{"formula": "ordered Sn0.5Si0.5O2", "sg": "I-4", "case": "-3.6% uniaxial strain along [100], other dimensions held", "xc": "DFT (LDA)", "energy difference ΔE with respect to the unstrained lattice [meV/atom]": 2.901, "applied uniaxial stress (σ > 0 for tension) [GPa]": -1.608}
{"formula": "4H-Ge", "sg": "P63/mmc", "case": "-2.4% uniaxial strain along [11-20]", "xc": "Tersoff (force field)", "energy difference ΔE with respect to the unstrained lattice [meV/atom]": 5.860, "applied uniaxial stress (σ > 0 for tension) [GPa]": -3.423}